Calculated properties

| crystal | case | method | remark | C_Q (e²qQ/h) of ⁷¹Ga [MHz] |
|---|---|---|---|---|
| amorphous InGaZnO4 | Ga atom (bonded to 4 O; 2.66 Å from the defect) at interstitial H (charge -1; as a hydroxyl; nearest metals In at 2.5 Å, Ga at 2.6 Å, Ga at 2.7 Å, In at 2.8 Å and Ga at 2.9 Å) | LAK on r²SCAN geometries | such values missed their lab check; a learned potential made the glass; metals trap two of the electrons, and in HSE06 such forms are almost never as stable as charge +1 | 26.4 |